First-principles data

compound	space group	case	theory	largest spin moment on one atom [μB]
HgV2P4O14	#2	-1% equibiaxial strain in (010)	AM05	1.474